{"formula": "triclinic C₁₂H₁₆Cl₂AuN₄O₂", "sg": "P1̄, #2", "case": "(001) biaxial strain, ε = +0.8%", "xc": "r²SCAN+D3(BJ)", "longest Cl bond length in the first coordination shell [Å]": 2.670, "relative change in the (001) interplanar spacing [%]": -0.459}
{"formula": "tetragonal intermetallic La₃Au₂", "sg": "P4/mbm, #127", "xc": "OFR2", "calculated bandgap [eV]": 0.00}
{"formula": "La2Zn2Cu", "sg": "C2/m", "xc": "PET-OMat-S (machine-learned potential)", "Voigt–Reuss–Hill shear modulus [GPa]": 11.58, "aggregate Young's modulus Y (VRH) [GPa]": 32.22, "Poisson's ratio (Voigt–Reuss–Hill average)": 0.392, "isotropic aggregate VP [km s⁻¹]": 3.131, "aggregate shear-wave velocity VS [km s⁻¹]": 1.320, "ΘD (elastic) [K]": 154.9}
{"formula": "tetragonal cerium ruthenium phosphide (CeRu₂P₂)", "sg": "I4/mmm, #139", "xc": "PBEsol+SOC", "density of states N(E) averaged over approximately EF ± 0.2 eV [states/eV per atom]": 0.977}